First-principles data

1. PtAl₂ (platinum dialuminide) in Fm-3m, #225, Clᵢ, host Pt forced off its site and replaced there by Cl, exposed to 1 bar Cl₂ gas, compound formation suppressed: RPBE on rescaled r2SCAN geometries (remark: not checked against measurements; the lowest interstitial has a host atom off its site, which may take a high barrier to reach; in the undisturbed crystal it would dissolve less, bind to vacancies much more strongly and perhaps move faster) log10 of the chlorine solubility (atoms per host atom) at 100 °C -15.1, log10 of the chlorine solubility (atoms per host atom) at 400 °C -9.9, log10 of the chlorine solubility (atoms per host atom) at 800 °C -7.4
2. RuO₂ (ruthenium oxide) in P4₂/mnm, #136, Clᵢ, host O forced off its site and replaced there by Cl, exposed to 1 bar Cl₂ gas, compound formation suppressed: r2SCAN+rVV10 on rescaled r2SCAN geometries (remark: not checked against measurements; run without spin, though r2SCAN would give the crystal moments) log10 of the chlorine solubility (atoms per host atom) at 100 °C -72.9, log10 of the chlorine solubility (atoms per host atom) at 400 °C -42.5, log10 of the chlorine solubility (atoms per host atom) at 800 °C -28.4
3. Au (gold) in Fm-3m, #225, Clᵢ, at 1 bar Cl₂, assuming no compound formation: PBEsol on rescaled r2SCAN geometries (remark: not checked against measurements; the small cell strains the interstitial, raising its energy) log10 of the chlorine solubility (atoms per host atom) at 100 °C -49.8, log10 of the chlorine solubility (atoms per host atom) at 400 °C -29.5, log10 of the chlorine solubility (atoms per host atom) at 800 °C -20.0
4. Nb (niobium metal) in Im-3m, #229, Clᵢ, at 1 bar Cl₂, assuming no compound formation: RPBE on rescaled r2SCAN geometries (remark: not checked against measurements) log10 of the chlorine solubility (atoms per host atom) at 100 °C -24.1, log10 of the chlorine solubility (atoms per host atom) at 400 °C -15.4, log10 of the chlorine solubility (atoms per host atom) at 800 °C -11.2
5. Ti₂AlC in P6₃/mmc, #194, Clᵢ, in equilibrium with HCl and H₂ at 1 bar each, compound phases excluded: RPBE on rescaled r2SCAN geometries (remark: not checked against measurements) log10 of the chlorine solubility (atoms per host atom) at 100 °C -34.0, log10 of the chlorine solubility (atoms per host atom) at 400 °C -21.3, log10 of the chlorine solubility (atoms per host atom) at 800 °C -15.4